DFT results

crystal, symmetry, system, functional, result
monoclinic Bi₂FeSnO₆, "P2₁/c, monoclinic", 119Sn Mössbauer spectrum, r2SCAN, isomer shift against CaSnO3 or SnO2 (Sn) 0.25 mm/s; quadrupole splitting (Sn) -0.28 mm/s; field gradient Vzz (Sn) 3.24 ×10²¹ V/m²; field gradient's asymmetry (Sn) 0.49
Tl3USn2S6, C2/m, 119Sn Mössbauer spectrum, r²SCAN+rVV10, isomer shift against CaSnO3 or SnO2 (Sn) 3.88 mm/s; quadrupole splitting (Sn) 0.06 mm/s; field gradient Vzz (Sn) -0.67 ×10²¹ V/m²; field gradient's asymmetry (Sn) 0.07
Mg4Ag5Sn, P4/mmm, 119Sn Mössbauer spectrum, r2SCAN, isomer shift against CaSnO3 or SnO2 (Sn) 2.55 mm/s; quadrupole splitting (Sn) 0.52 mm/s; field gradient Vzz (Sn) -6.23 ×10²¹ V/m²; field gradient's asymmetry (Sn) 0.00
tetragonal Ho₂Ni₂Sn, "P4/mbm, tetragonal", 119Sn Mössbauer spectrum, r2SCAN, isomer shift against CaSnO3 or SnO2 (Sn) 1.73 mm/s; quadrupole splitting (Sn) -0.85 mm/s; field gradient Vzz (Sn) 10.2 ×10²¹ V/m²; field gradient's asymmetry (Sn) 0.00
orthorhombic Y₄SnCBi, "Cmcm, orthorhombic", 119Sn Mössbauer spectrum, r2SCAN, isomer shift against CaSnO3 or SnO2 (Sn) 1.73 mm/s; quadrupole splitting (Sn) 0.55 mm/s; field gradient Vzz (Sn) -6.64 ×10²¹ V/m²; field gradient's asymmetry (Sn) 0.04
trigonal Ba₂PtSn₆, "P3̄m1, trigonal", 119Sn Mössbauer spectrum, r2SCAN, isomer shift against CaSnO3 or SnO2 (Sn) 2.33 mm/s; quadrupole splitting (Sn) 0.83 mm/s; field gradient Vzz (Sn) -9.91 ×10²¹ V/m²; field gradient's asymmetry (Sn) 0.17
tetragonal Ca₂MgSnN, "P4/mmm, tetragonal", 119Sn Mössbauer spectrum, r2SCAN, isomer shift against CaSnO3 or SnO2 (Sn) 2.01 mm/s; quadrupole splitting (Sn) -1.55 mm/s; field gradient Vzz (Sn) 18.7 ×10²¹ V/m²; field gradient's asymmetry (Sn) 0.00
HfRhCuSn, F-43m, 119Sn Mössbauer spectrum, r2SCAN, isomer shift against CaSnO3 or SnO2 (Sn) 1.21 mm/s; quadrupole splitting (Sn) 0.00 mm/s
monoclinic stannous pyrophosphate, "C2/c, monoclinic", 119Sn Mössbauer spectrum, r²SCAN+rVV10, isomer shift against CaSnO3 or SnO2 (Sn) 3.05 mm/s; quadrupole splitting (Sn) 1.81 mm/s; field gradient Vzz (Sn) -21.7 ×10²¹ V/m²; field gradient's asymmetry (Sn) 0.18
triclinic C₂₀H₃₆Sn₂, "P1̄, triclinic", 119Sn Mössbauer spectrum, r²SCAN+rVV10, isomer shift against CaSnO3 or SnO2 (Sn) 1.33 mm/s; quadrupole splitting (Sn) -0.97 mm/s; field gradient Vzz (Sn) 11.4 ×10²¹ V/m²; field gradient's asymmetry (Sn) 0.40
Sr12Ga6Sn, Im-3, 119Sn Mössbauer spectrum, r2SCAN, isomer shift against CaSnO3 or SnO2 (Sn) 1.88 mm/s; quadrupole splitting (Sn) 0.00 mm/s
SrSnV2O8, P-3m1, 119Sn Mössbauer spectrum, r2SCAN, isomer shift against CaSnO3 or SnO2 (Sn) -0.12 mm/s; quadrupole splitting (Sn) 0.44 mm/s; field gradient Vzz (Sn) -5.31 ×10²¹ V/m²; field gradient's asymmetry (Sn) 0.00
monoclinic Sr₄Sn₂Bi₅, "P2/m, monoclinic", 119Sn Mössbauer spectrum, r²SCAN+rVV10, isomer shift against CaSnO3 or SnO2 (Sn) 2.18 mm/s; quadrupole splitting (Sn) 1.25 mm/s; field gradient Vzz (Sn) -14.4 ×10²¹ V/m²; field gradient's asymmetry (Sn) 0.54
tetragonal AgInSnSe₄, "I4̄, tetragonal", 119Sn Mössbauer spectrum, r²SCAN+rVV10, isomer shift against CaSnO3 or SnO2 (Sn) 1.64 mm/s; quadrupole splitting (Sn) 0.17 mm/s; field gradient Vzz (Sn) -2.00 ×10²¹ V/m²; field gradient's asymmetry (Sn) 0.00
hexagonal Y₄SnC₂Bi, "P6̄m2, hexagonal", 119Sn Mössbauer spectrum, r2SCAN, isomer shift against CaSnO3 or SnO2 (Sn) 2.26 mm/s; quadrupole splitting (Sn) 3.24 mm/s; field gradient Vzz (Sn) -39.1 ×10²¹ V/m²; field gradient's asymmetry (Sn) 0.00
monoclinic IrSnAs, "P2₁/c, monoclinic", 119Sn Mössbauer spectrum, r2SCAN, isomer shift against CaSnO3 or SnO2 (Sn) 2.09 mm/s; quadrupole splitting (Sn) -1.62 mm/s; field gradient Vzz (Sn) 19.4 ×10²¹ V/m²; field gradient's asymmetry (Sn) 0.16
Pd7SnBi2As2, I4/mmm, 119Sn Mössbauer spectrum, r2SCAN, isomer shift against CaSnO3 or SnO2 (Sn) 1.66 mm/s; quadrupole splitting (Sn) -0.14 mm/s; field gradient Vzz (Sn) 1.73 ×10²¹ V/m²; field gradient's asymmetry (Sn) 0.09
monoclinic cesium tin chloride, "P2₁/c, monoclinic", 119Sn Mössbauer spectrum, r²SCAN+rVV10, isomer shift against CaSnO3 or SnO2 (Sn) 3.53 mm/s; quadrupole splitting (Sn) 1.36 mm/s; field gradient Vzz (Sn) -16.3 ×10²¹ V/m²; field gradient's asymmetry (Sn) 0.15
orthorhombic TiTa₂Sn, "Cmcm, orthorhombic", 119Sn Mössbauer spectrum, r2SCAN, isomer shift against CaSnO3 or SnO2 (Sn) 1.69 mm/s; quadrupole splitting (Sn) -0.72 mm/s; field gradient Vzz (Sn) 8.24 ×10²¹ V/m²; field gradient's asymmetry (Sn) 0.59
orthorhombic CaPtSn₂, "Cmcm, orthorhombic", 119Sn Mössbauer spectrum, r2SCAN, isomer shift against CaSnO3 or SnO2 (Sn) 2.04 mm/s; quadrupole splitting (Sn) -1.04 mm/s; field gradient Vzz (Sn) 12.0 ×10²¹ V/m²; field gradient's asymmetry (Sn) 0.53
orthorhombic Ba₃SnBr₂, "Immm, orthorhombic", 119Sn Mössbauer spectrum, r²SCAN+rVV10, isomer shift against CaSnO3 or SnO2 (Sn) 1.99 mm/s; quadrupole splitting (Sn) 0.37 mm/s; field gradient Vzz (Sn) -4.17 ×10²¹ V/m²; field gradient's asymmetry (Sn) 0.61
tetragonal BaZnIn₂Sn, "I4mm, tetragonal", 119Sn Mössbauer spectrum, r2SCAN, isomer shift against CaSnO3 or SnO2 (Sn) 2.01 mm/s; quadrupole splitting (Sn) 0.17 mm/s; field gradient Vzz (Sn) -2.01 ×10²¹ V/m²; field gradient's asymmetry (Sn) 0.00
monoclinic Ag₅InSn, "C2/c, monoclinic", 119Sn Mössbauer spectrum, r2SCAN, isomer shift against CaSnO3 or SnO2 (Sn) 2.21 mm/s; quadrupole splitting (Sn) -1.10 mm/s; field gradient Vzz (Sn) 13.1 ×10²¹ V/m²; field gradient's asymmetry (Sn) 0.28
hexagonal In₃Ga₃Sn, "P6₃/m, hexagonal", 119Sn Mössbauer spectrum, r2SCAN, isomer shift against CaSnO3 or SnO2 (Sn) 2.81 mm/s
tetragonal LaRu₂Sn₂, "I4/mmm, tetragonal", 119Sn Mössbauer spectrum, r2SCAN, isomer shift against CaSnO3 or SnO2 (Sn) 1.66 mm/s; quadrupole splitting (Sn) -1.00 mm/s; field gradient Vzz (Sn) 12.0 ×10²¹ V/m²; field gradient's asymmetry (Sn) 0.00
tetragonal Eu₂Sc₂Sn₂O, "I4/mmm, tetragonal", 119Sn Mössbauer spectrum, r2SCAN, isomer shift against CaSnO3 or SnO2 (Sn) 1.80 mm/s; quadrupole splitting (Sn) 0.05 mm/s; field gradient Vzz (Sn) -0.55 ×10²¹ V/m²; field gradient's asymmetry (Sn) 0.00
tetragonal BaPdSn₂Si, "I4mm, tetragonal", 119Sn Mössbauer spectrum, r2SCAN, isomer shift against CaSnO3 or SnO2 (Sn) 2.22 mm/s; quadrupole splitting (Sn) -1.39 mm/s; field gradient Vzz (Sn) 15.7 ×10²¹ V/m²; field gradient's asymmetry (Sn) 0.64
triclinic RbBiSn₂Cl₈, "P1̄, triclinic", 119Sn Mössbauer spectrum, r²SCAN+rVV10, isomer shift against CaSnO3 or SnO2 (Sn) 3.88 mm/s; quadrupole splitting (Sn) 1.22 mm/s; field gradient Vzz (Sn) -14.7 ×10²¹ V/m²; field gradient's asymmetry (Sn) 0.16
CoSn2F11, Ibam, 119Sn Mössbauer spectrum, r2SCAN, isomer shift against CaSnO3 or SnO2 (Sn) -0.36 mm/s; quadrupole splitting (Sn) 0.81 mm/s; field gradient Vzz (Sn) -8.75 ×10²¹ V/m²; field gradient's asymmetry (Sn) 0.86
tetragonal SrAg₂Sn₂, "I4/mmm, tetragonal", 119Sn Mössbauer spectrum, r2SCAN, isomer shift against CaSnO3 or SnO2 (Sn) 1.94 mm/s; quadrupole splitting (Sn) -0.59 mm/s; field gradient Vzz (Sn) 7.07 ×10²¹ V/m²; field gradient's asymmetry (Sn) 0.00
Heusler Ni₂CuSn, -, 119Sn Mössbauer spectrum, r2SCAN, isomer shift against CaSnO3 or SnO2 (Sn) 1.31 mm/s; quadrupole splitting (Sn) 0.00 mm/s
kesterite Cu2ZnSnSe4, I-4, 119Sn Mössbauer spectrum, r2SCAN, isomer shift against CaSnO3 or SnO2 (Sn) 1.92 mm/s; quadrupole splitting (Sn) 0.04 mm/s; field gradient Vzz (Sn) -0.52 ×10²¹ V/m²; field gradient's asymmetry (Sn) 0.00